Calculated properties

With r²SCAN + SOC, we obtain for SrCuAs (P63/mmc) (remark: The undoped crystal's own electrons and holes change the coefficient by 10 μV/K or more up to 10¹⁹ per cm³ at 300 K, up to 10¹⁹ at 600 K and up to 10²⁰ at 900 K, and the second set's often at heavier doping and lower temperature too. Those values hang on the gap, and on giving electrons and holes the same relaxation time. r2SCAN usually makes a gap too narrow. HSE06 gives these bands a gap of 0.49 eV) an intrinsic Scc(600 K) of -4 μV/K.

With HSE06 + SOC, we obtain for SC16 gallium(III) arsenide (Pa-3) a S (undoped, 300 K) of -74 μV/K, a S (undoped, 600 K) of -71 μV/K and a S (undoped, 900 K) of -69 μV/K.

Calculations on As2TeSe2 (C2/m) with r²SCAN + SOC (remark: The undoped crystal's own electrons and holes change the coefficient by 10 μV/K or more up to 10¹⁸ per cm³ at 600 K and up to 10¹⁹ at 900 K, and the second set's often at heavier doping and lower temperature too. Those values, of which some even have their sign reversed, hang on the gap, and on giving electrons and holes the same relaxation time. r2SCAN usually makes a gap too narrow. HSE06 gives these bands a gap of 0.91 eV) yield a S (undoped, 300 K) of -518 μV/K.

With HSE06 + SOC, we obtain for BiInTe2 (R3m) an intrinsic Scc(300 K) of -6 μV/K and an intrinsic Scc(600 K) of -5 μV/K.

Calculations on InTe2Se (P21/m) with r²SCAN + SOC (remark: The undoped crystal's own electrons and holes change the coefficient by 10 μV/K or more up to 10²¹ per cm³ at 300 K, up to 10²¹ at 600 K and up to 10²¹ at 900 K, and the second set's often at heavier doping and lower temperature too. Those values, of which some even have their sign reversed, hang on the overlap, and on giving electrons and holes the same relaxation time. r2SCAN can close a real gap) yield an undoped Seebeck coefficient along the second-best conducting direction at 600 K of -1 μV/K and an undoped Seebeck coefficient along the second-best conducting direction at 900 K of -1 μV/K.

With HSE06 + SOC, we obtain for CuAs3O8 (C2/m) an intrinsic S(600 K) along the σ_max axis of -751 μV/K, an intrinsic S(900 K) along the σ_max axis of -528 μV/K, an undoped Seebeck coefficient along the second-best conducting direction at 600 K of -739 μV/K, an undoped Seebeck coefficient along the second-best conducting direction at 900 K of -508 μV/K, a thermoelectric power of the undoped crystal along its least conducting principal axis at 600 K of -475 μV/K and a thermoelectric power of the undoped crystal along its least conducting principal axis at 900 K of -378 μV/K.

With r²SCAN + SOC, we obtain for TeS (P1) (remark: The undoped crystal's own electrons and holes change the coefficient by 10 μV/K or more up to 10¹⁸ per cm³ at 900 K, and the second set's often at heavier doping and lower temperature too. Those values hang on the gap, and on giving electrons and holes the same relaxation time. r2SCAN usually makes a gap too narrow. HSE06 gives these bands a gap of 1.33 eV) a thermoelectric power of the undoped crystal along its least conducting principal axis at 900 K of -47 μV/K.

With r²SCAN + SOC, we obtain for ZrS3 (zirconium trisulfide) (Cmcm) (remark: The undoped crystal's own electrons and holes change the coefficient by 10 μV/K or more up to 10¹⁸ per cm³ at 900 K, and the second set's often at heavier doping and lower temperature too. Those values hang on the gap, and on giving electrons and holes the same relaxation time. r2SCAN usually makes a gap too narrow. HSE06 gives these bands a gap of 1.82 eV) a S (undoped, 600 K) of -505 μV/K.

With r²SCAN + SOC, we obtain for AlSnSe (R-3m) (remark: The undoped crystal's own electrons and holes change the coefficient by 10 μV/K or more up to 10²⁰ per cm³ at 300 K, up to 10²⁰ at 600 K and up to 10²¹ at 900 K, and the second set's often at heavier doping and lower temperature too. Those values, of which some even have their sign reversed, hang on the overlap, and on giving electrons and holes the same relaxation time. r2SCAN can close a real gap. HSE06 gives these bands no gap) a Seebeck coefficient Sa of the undoped material at room temperature of 5 μV/K.

With HSE06 + SOC, we obtain for Sr2CaBN3 (P4/mmm) a Seebeck coefficient Sa of the undoped material at 900 K of -39 μV/K.

With HSE06 + SOC, we obtain for BaAg2SnTeS3 (P1) a S (undoped, 600 K) of -150 μV/K.

With HSE06 + SOC, we obtain for Ag2GeO3 (silver metagermanate) (P212121) a Seebeck coefficient Sa of the undoped material at 600 K of -694 μV/K, a Sb (undoped, 600 K) of -804 μV/K and an intrinsic Scc(600 K) of -942 μV/K.

Calculations on GaGeS (R-3m) with HSE06 + SOC yield a Seebeck coefficient Sa of the undoped material at room temperature of 63 μV/K and an intrinsic Scc(300 K) of -1226 μV/K.

Calculations on CoAuS2 (P63/mmc) with r²SCAN + SOC (remark: The undoped crystal's own electrons and holes change the coefficient by 10 μV/K or more up to 10¹⁹ per cm³ at 600 K and up to 10²⁰ at 900 K, and the second set's often at heavier doping and lower temperature too. Those values, of which some even have their sign reversed, hang on the gap, and on giving electrons and holes the same relaxation time. r2SCAN usually makes a gap too narrow. HSE06 gives these bands a gap of 1.17 eV) yield a S (undoped, 900 K) of -173 μV/K.

With r²SCAN + SOC, we obtain for Bi3W2SbO12 (P1) a S (undoped, 900 K) of -895 μV/K.

With r²SCAN + SOC, we obtain for ReP3 (Pnma) (remark: The undoped crystal's own electrons and holes change the coefficient by 10 μV/K or more up to 10¹⁸ per cm³ at 300 K, up to 10²⁰ at 600 K and up to 10²⁰ at 900 K, and the second set's often at heavier doping and lower temperature too. Those values, of which some even have their sign reversed, hang on the gap, and on giving electrons and holes the same relaxation time. r2SCAN usually makes a gap too narrow. HSE06 gives these bands a gap of 0.39 eV) a S (undoped, 300 K) of 5 μV/K.